Computed values

Formula & Space group & System & Method & Remark & Result \\
\hline
In-Ga-Zn oxide (amorphous, 2:1:2 metal atomic ratio) & - & O atom (bonded to 2 In and 1 Zn; 3.31 Å from the defect) at interstitial H (charge -1; as a hydroxyl; nearest metals In at 2.6 Å, Zn at 2.7 Å, In at 2.7 Å, In at 2.7 Å and In at 2.8 Å) & r2SCAN & such values missed their lab check; a learned potential made the glass; it may ionize in a larger cell; metals trap two of the electrons, and in HSE06 such forms are almost never as stable as charge +1; includes a lasting rearrangement of the glass & quadrupole coupling C_Q of ¹⁷O 4.23 MHz; field-gradient asymmetry η 0.66 \\
ZrO2:Y,Ta (6.25 and 6.25 cat%, respectively) in the monoclinic P21/c phase & - & coherent with the (001) plane of the polar phase at 0% biaxial strain, in its own most stable orientation, one SQS supercell (Zr28Y2Ta2O64) & r2SCAN+rVV10 & not checked against measurements & energy relative to the polar Pca21 film -24.7 meV per formula unit \\
In-Ga-Zn oxide (amorphous, 1:1:2 metal atomic ratio) & - & Zn atom (bonded to 4 O at 1.91 to 2.04 Å), sample 6, generated by quenching, no defect introduced & LAK on r2SCAN geometries & such values missed their lab check; a learned potential made the glass & quadrupole coupling C_Q of ⁶⁷Zn -18.8 MHz \\
amorphous Ga-Zn oxide (Ga:Zn = 2:1) & - & Zn atom (neighbours O at 1.89, 1.95, 1.97 and 2.01 Å; nearest metal Zn at 3.01 Å; 4.72 Å from the defect) at an O vacancy holding one H (charge 0; as H on metal; the missing O was bonded to 3 Ga; nearest metals Ga at 1.7 Å, Ga at 1.9 Å, Ga at 2.2 Å, Zn at 3.1 Å and Ga at 3.1 Å) & LAK on r2SCAN geometries & not checked against measurements; a learned potential made the glass; the isotropic part lacks core polarization; this form is never the stable one in HSE06 & isotropic ⁶⁷Zn hyperfine coupling 11.7 MHz; principal ⁶⁷Zn hyperfine value (smallest in size) 10.7 MHz; principal ⁶⁷Zn hyperfine value (middle in size) 10.7 MHz; principal ⁶⁷Zn hyperfine value (largest in size) 13.7 MHz \\
slab model of the orthorhombic Pca21 HfO2 (001) surface (free-standing, 6 cation layers) & - & 1 Ce_Hf per 1×2 surface cell (52 Å²) in cation layer 1 from the P− surface, 2 × (OH⁻ on P+, H⁺ on P−) adsorbed per cell, polar axis ∥ [001] & r2SCAN+rVV10 & not checked against measurements & solution energy (taking up fluorite CeO2 and giving off monoclinic HfO2) -0.543 eV per Ce \\
bare W(110) surface & - & reaction HfCp(OMe)3 → C8H13HfO3* + H* (by C-H scission; HfCp(OMe)3 = (cyclopentadienyl)trimethoxohafnium) at a full inhibitor layer of acetic acid (bound by AcOH → C2H3O2* + ½ H2; 7.4 per nm²), less one molecule per cell,, 1.48 nm² slab cell, gas phase at 10 Pa & transition-state theory on optB88-vdW//r2SCAN+rVV10 & not checked against measurements; other bonds change too; with estimated vibrations & log10 of the reverse rate constant in s⁻¹ (250 °C) -3.7 \\
2×1-reconstructed Si(100) with each dimer atom terminated by one H & - & reaction Si-H* + Zr(NMe2)4 → Si-Zr(NMe2)3* + HNMe2 (ligand exchange on a hydrogen-ended surface), 1.18 nm² surface cell & transition-state theory on r2SCAN+rVV10 & not checked against measurements & log10 of the rate constant of crossing the barrier in s⁻¹ (from the adsorbed state, 100 °C) 5.9; log10 of the rate constant of crossing the barrier in s⁻¹ (from the adsorbed state, 200 °C) 7.2; log10 of the rate constant of crossing the barrier in s⁻¹ (from the adsorbed state, 300 °C) 8.1; log10 of the rate constant of crossing the barrier in s⁻¹ (from the adsorbed state, 400 °C) 8.7 \\
clean (100) surface of TiN & - & reaction [C2H5O]* + MoOCl4 → Cl* + [C2H5O]MoOCl3 at a full inhibitor layer of ethanol (bound by EtOH → C2H5O* + ½ H2; 6.7 per nm²), 1.78 nm² slab cell, gas phase at 10 Pa & transition-state theory on optB88-vdW//r2SCAN+rVV10 & not checked against measurements; each molecule is taken to wait as the bound ion; from a constrained structure, not a true saddle; the adsorbed precursor is ionized, so this holds only at about one per cell; with estimated vibrations & log10 of the net rate per site in s⁻¹, ignoring competing reactions (250 °C) -10.5; log10 of the net rate per site in s⁻¹, ignoring competing reactions (400 °C) -6.8; log10 of the net rate per site in s⁻¹, ignoring competing reactions (550 °C) -5.8 \\
dissociation of adsorbed SiH(CH3)3 into adsorbed Si(CH3)3 and H on Mo(110) & - & - & rev-vdW-DF2 & not checked against measurements & reaction energy (each species adsorbed separately) -1.48 eV \\
the reaction cyclo[CH(SiH2)CHCHCHCH]* → (Cp)* + SiH2* on Ru/Si-terminated CsCl-type RuSi(110) & - & - & r2SCAN+rVV10//rev-vdW-DF2 & the same calculation in rev-vdW-DF2 missed its lab check & activation barrier from the adsorbed reactant 0.88 eV \\
a shorted capacitor of polar (Pca21) Hf0.5Zr0.5O2 (001) between Mo(110) electrodes & - & 8 cation planes thick, ordered alloy, bcc Mo strained to fit the film, abrupt single-domain model, polarization counted from cubic fluorite, with 1/6 O removed for each outermost cation at its top interface, polarized away from the top interface, planes counted from the interface that the polarization points away from & r2SCAN+rVV10 & not checked against measurements & mean cation Bader charge in cation plane 1 2.41 e; mean cation Bader charge in cation plane 2 2.67 e; mean cation Bader charge in cation plane 3 2.67 e; mean cation Bader charge in cation plane 4 2.67 e; mean cation Bader charge in cation plane 5 2.67 e; mean cation Bader charge in cation plane 6 2.67 e \\
bare GaN (10-10) substrate & - & surface Ga atom (bonded to 3 N, and to Cl of the adsorbate; 0.1 Å above the adsorbate-free surface's top heavy atom) beside reacted BCl3 (split into BCl2 (on N) and Cl (on Ga)), adsorbate coverage of 1.01 per nm² & r2SCAN+rVV10 & other products may be lower & shortest bond length Ga-N 1.87 Å; longest bond length Ga-N 1.99 Å; bond length Ga-Cl (to the adsorbate) 2.18 Å \\
slab model of the orthorhombic Pca21 Hf0.5Zr0.5O2 (001) surface (free-standing, 6 cation layers) & - & polar axis c, Hf and Zr in alternate planes, with 2 × (O replaced by NH) on each face per 26 Å² cell, faces named by its polarization as cut & HSE06 on r2SCAN+rVV10 geometries & not checked against measurements; the film left that phase as it relaxed, and what it became depends on the search; sensitive to the arrangement of H; the k-mesh can miss a band edge & ionisation energy (polarization's positive face) 5.99 eV; ionisation energy (polarization's negative face) 5.99 eV; electron affinity (polarization's positive face) 1.51 eV; electron affinity (polarization's negative face) 1.52 eV; calculated band gap (counting any surface states) 4.47 eV \\
AlMe3 adsorbed on fluorinated bixbyite Y2O3(111), with 3.1 bridging F per nm² & - & coverage 0.52 per nm², intact & rev-vdW-DF2//r2SCAN+rVV10 & not checked against measurements; counts from the monomer, though the vapour can be largely dimers & adsorption energy (negative if bound) -2.16 eV \\
gas-phase dissociative electron attachment e⁻ + Mo(NtBu)2Br → Mo(NtBu)2⁻ + Br & - & - & PBE0-D3(BJ)//ωB97X-D3(BJ) & not checked against measurements & thermochemical threshold energy at 0 K 2.86 eV \\
V_O with 2 N substituting for 2 adjacent O, near the amorphous Al2O3/amorphous InGaZnO4 interface & - & 1.5 Å into the a-InGaZnO4 from interface 1 & HSE06 & one site in one model; the defect moves or rebonds away from this site; this method missed its lab check & isotropic N-14 hyperfine coupling of the atom with the most spin (charge state +4) 14.2 MHz \\
monoclinic ZrO2 & P2_1/c, monoclinic & point defect Ir_{Zr} & HSE06 & a charge may not be stable; the carriers may be the host's own & highest stable charge 3 e \\
ZrB2 & P6/mmm, hexagonal & point defect H_{i}, p(H2) = 1 bar, compound formation neglected & PBEsol on rescaled r2SCAN geometries & not checked against measurements & log10 of the solubility in H atoms per host atom (100 °C) -20.8; log10 of the solubility in H atoms per host atom (400 °C) -13.1; log10 of the solubility in H atoms per host atom (800 °C) -9.6 \\
Σ75 (3 -4 0)/(2 -11 10) asymmetric GB (52.2°) of CsCl-type IrAl with Ir occupying Al sites & - & antisite coverage 1.49 atoms/nm², most stable arrangement identified & PBEsol + spin-orbit coupling + Landauer transport & the same calculation in r2SCAN missed its lab check on pure metals' clean boundaries; a lower structure may exist; may not be converged & specific resistance 8.83 fΩ m²; mean electron reflection probability (incident from the (3 -4 0) grain) 72.9 %; mean electron reflection probability (incident from the (2 -11 10) grain) 73.2 %; Landauer conductance per area 0.08268 ×10¹⁵ S/m² \\
hexagonal GeO2 & - & (H_{i} + F_{O}) complex, most stable configuration of each charge state & HSE06 & not checked against measurements & lowest principal value of the elastic dipole (positive if it expands the crystal) (charge 0) -2.0 eV; middle principal value of the elastic dipole (positive if it expands the crystal) (charge 0) 2.5 eV; highest principal value of the elastic dipole (positive if it expands the crystal) (charge 0) 10.6 eV \\
aqueous [Pb(C6H4O2)(H2O)2] & - & distorted seesaw, singlet, ligand bound by 2 phenolic O; ligand, in any protonation state: catecholate & B3LYP-D4/C-PCM with no outer waters & - & highest harmonic wavenumber 3833 cm-1 \\
gaseous VCl3(NHtBu) & - & - & PBE0-D3(BJ) & - & dipole moment 4.26 D; HOMO energy -7.46 eV; calculated HOMO-LUMO gap 3.80 eV; zero-point energy 373.9 kJ/mol; standard entropy at 298 K 485 J/(mol K); harmonic wavenumber of the strongest infrared band 483 cm-1 \\
amorphous Al2O3 with 7.2 OH per nm² & - & HfCl4 adsorbed on a full inhibitor layer of acetylacetone (enol) (bound by Hacac + OH* → C5H7O2* + H2O; 3.6 per nm²), 1.11 nm² cell & transition-state theory on ωB97M-V//r2SCAN+rVV10 & not checked against measurements; one patch of a glass that a learned potential made; the slab has a lower form; with estimated vibrations & Arrhenius activation energy of molecular desorption (250 °C) 1.66 eV; log10 of the rate constant of molecular desorption in s⁻¹ (150 °C) -2.7; log10 of the rate constant of molecular desorption in s⁻¹ (250 °C) 1.1; log10 of the rate constant of molecular desorption in s⁻¹ (350 °C) 3.6 \\
In-doped layered hexagonal AlN (8.33% of cation sites, layers held flat) & - & wz (0001) in-plane lattice, ε∥ = -1%, 1 SQS, Al44In4N48 & PBEsol & not checked against measurements & lattice constant a 3.115 Å; lattice constant c 4.589 Å \\